Simulation summary

Within G0W0@r²SCAN, Pt2GaSn [P63/mmc, hexagonal] (start: r²SCAN) is found to have an excited-electron lifetime at 2 eV from one-shot GW of 9.8 fs, a hot-electron inelastic mean free path at 2 eV calculated with G0W0 of 8.1 nm, a τ_h at 2 eV (G₀W₀) of 16.7 fs, a hole IMFP at 2 eV (G0W0) of 5.6 nm and a hot-electron inelastic mean free path at 5 eV calculated with G0W0 of 2.1 nm.

Within G0W0@r²SCAN, Pb3SbTe2 [P-3m1, trigonal] (start: r²SCAN) is found to have an excited-electron lifetime at 2 eV from one-shot GW of 17.7 fs, a hot-electron inelastic mean free path at 2 eV calculated with G0W0 of 16.8 nm, a τ_h at 2 eV (G₀W₀) of 3.6 fs, a hole IMFP at 2 eV (G0W0) of 2.6 nm and a hot-electron inelastic mean free path at 5 eV calculated with G0W0 of 2.4 nm.

Within G0W0@r²SCAN, Mg3AuGa3 [C2/m, monoclinic] is found to have an excited-electron lifetime at 2 eV from one-shot GW of 13.3 fs, a hot-electron inelastic mean free path at 2 eV calculated with G0W0 of 10.6 nm, a hot-electron inelastic mean free path at 5 eV calculated with G0W0 of 2.3 nm, a τ_h at 2 eV (G₀W₀) of 7.5 fs and a hole IMFP at 2 eV (G0W0) of 5.1 nm.

Within G0W0@r²SCAN, Ag2Au [Immm, orthorhombic] is found to have an excited-electron lifetime at 2 eV from one-shot GW of 15.3 fs, a hot-electron inelastic mean free path at 2 eV calculated with G0W0 of 22.3 nm, a hot-electron inelastic mean free path at 5 eV calculated with G0W0 of 4.5 nm, a τ_h at 2 eV (G₀W₀) of 22.1 fs and a hole IMFP at 2 eV (G0W0) of 16.4 nm.